{"formula": "glassy La2O3", "case": "reaction La-O + HCl → La-Cl + H-O of one molecule with one La-O bond, one typical site: 2.41 Å bond, attacked La with 6 O neighbors, leaving O with 4 La neighbors, angles to the bond 95°, 98° and 110°", "xc": "r²SCAN+rVV10", "remark": "this method missed its lab check on reaction energies; a learned potential made the glass; other bonds change too; the search is unsure in glasses with a metal; the molecule falls apart with no barrier; the attacked bond doesn't fully break", "reaction free energy ΔG (T = 25 °C, p = 1 bar for each gas) [eV]": -1.10, "reaction free energy ΔG (T = 400 °C, p = 1 bar for each gas) [eV]": -0.51, "reaction free energy ΔG (T = 900 °C, p = 1 bar for each gas) [eV]": 0.25}
{"formula": "m-hafnium oxide", "case": "Ir at the Hf position (Ir_Hf), charge +2, spin 3/2, about C1 symmetry, nucleus: Hf with 7 O at 2.03 to 2.23 Å, 3.21 Å from the atom with the most spin", "xc": "DD-PBE0 on HSE06 geometries", "remark": "hardly checked against measurements for such a metal; the ground state is unsure; the isotropic part lacks core polarization", "isotropic hyperfine coupling constant of ¹⁷⁷Hf [MHz]": 6.37, "axial part (A∥ − A_iso)/2 of the ¹⁷⁷Hf hyperfine tensor [MHz]": 0.89}